Simulation summary

We ran r2SCAN on AgGeSbO5 (C2/c) (at 600 K) and found that its frequency at which the normalised accumulated lattice thermal conductivity for 100 nm crystallites reaches 50% is 92 cm⁻¹ and its frequency at which the normalised accumulated lattice thermal conductivity for 100 nm crystallites reaches 90% is 408 cm⁻¹.
When LaKS2 (R-3m) (T = 300 K) is calculated with r2SCAN+rVV10, the frequency at which the normalised accumulated lattice thermal conductivity for 100 nm crystallites reaches 50% is 75 cm⁻¹ and the frequency at which the normalised accumulated lattice thermal conductivity for 100 nm crystallites reaches 90% is 127 cm⁻¹.